As measured, unstrained SZn (zincblende, F-43m) has a static permittivity of 8.1. Calculations on zinc-blende SZn (+1% uniaxial strain along [110], other dimensions held) with PBE yield a static permittivity of 9.5. With PBE, we obtain for N$_2$OSiTi (space group Cc, no. 9) (on the lattice of GeSiN2O) a static permittivity of 9.2. In the lab, AlO3Y (Pnma) shows a static permittivity of 15.7 (at 10 GHz). Calculations on AlO$_3$Y (space group R-3c, no. 167) with PBEsol yield a static permittivity of 56.5. With PBEsol, we obtain for ordered Mg$_{0.5}$Zn$_{0.5}$O (space group R3m, no. 160) (-1.2% biaxial strain in the (0001) plane) a static permittivity of 7.4.